First-principles data

Pt1 Rh3 Ru8 in P1, close pair / r²SCAN+SOC (remark: doubtful: it includes the strain energy of another functional's geometry) / defect pairing energy (negative when pairing is favourable) -0.021 eV
Co3 Ni2 Pd1 in P6̄m2, (112̄0) surface plane, 5.1 Å film / EAM (force field) / γ_surf 2.0 J m⁻²
body-centered cubic Au / SOGGA / D(E) averaged from about 0.4 eV below to about 0.4 eV above EF 0.273 states/eV per atom
Ga1 H6 K1 Na2 in Fm3̄m / GGA-PBEsol (remark: doubtful: the cell and its end members may not have kept one structure) / formation energy referenced to the Fm3̄m phases of K₃GaH₆ and Na₃GaH₆ 111.6 meV/atom
In1 Sc2 Se1 in R3̄m, (112̄0) surface plane, 3.6 Å film / GGA-PBEsol / WF 3.6 eV
cubic TiS2 in Fd-3m, Ir substituting for Ti, 1 in 16 / r²SCAN / lattice parameter a 9.783 Å / mean dopant-site bond length (CN = 6) 2.408 Å / volumetric strain based on volume per atom -0.837 %
CaMnOS in Cmc21 / HSE (remark: not the ground state) / calculated maximum gap around the Fermi energy 2.846 eV / calculated ε(lowest unoccupied) − ε(highest occupied) 2.846 eV / largest local magnetic moment (spin contribution) 4.153 Bohr magnetons
N5 Ti2 V2 Zr1 in I4/mmm, (110) surface plane, 8.5 Å film / r²SCAN+SOC / D(E) averaged from about 0.2 eV below to about 0.2 eV above EF 0.535 states/eV per atom
Ge2 Ta1 Ti2 in P4/mbm / r²SCAN / formation energy per atom -0.7 eV per atom
B2 C2 Ca1 in I4/mcm, (100) surface plane, 10.7 Å film / PET-OMAD-S (machine-learned potential) / γ_surf 2.8 J m⁻²
Pd5 S2 in C2/c, (001) surface plane, 13.4 Å film / HSE / D(E) averaged from about 0.2 eV below to about 0.2 eV above EF 0.302 states/eV per atom
Pb4 S6 Se1 Sn3 in Cm, neutral lead vacancy (site 4 of 4), 42-atom cell / SCAN / calculated maximum gap around the Fermi energy 0.489 eV / calculated ε(lowest unoccupied) − ε(highest occupied) 0.000 eV